Simulation summary

1. BaMoSbO₆ (No. 149): r2SCAN+U rms atomic displacement of barium per Cartesian direction at 298 K 0.106 Å, rms atomic displacement of molybdenum per Cartesian direction at 298 K 0.076 Å, rms atomic displacement of antimony per Cartesian direction at 298 K 0.076 Å, rms atomic displacement of oxygen per Cartesian direction at 298 K 0.101 Å
2. ScCo2Ga (P4/mmm): r2SCAN + SOC magnetic anisotropy constant K -0.33 MJ/m³, magnetic anisotropy energy (MAE) -0.055 meV per magnetic atom